Calculated properties

ZrN (Fm-3m), P migration by the interstitial mechanism, at rest P takes a site of N and pushes that atom out; r²SCAN+rVV10 + harmonic transition-state theory on rescaled r²SCAN geometries and vibrations (remark: not checked against measurements; the small cell strains the saddle, raising its energy; most of the impurity would be trapped at vacancies, so a measured diffusivity would be lower); log₁₀ D (D in m²/s) at 100 °C -46.3; log₁₀ D (D in m²/s) at 400 °C -28.5; log₁₀ D (D in m²/s) at 800 °C -20.3; activation energy for diffusion from the Arrhenius slope at 400 °C 2.95 eV; log₁₀[D₀/(m² s⁻¹)] at 400 °C -6.4